Simulation summary

compound & space group & theory & ΔE$_f$ [eV/atom] \\
\hline
Hf$_3$Rh$_4$Si$_4$ & Immm & r²SCAN & -1.04 \\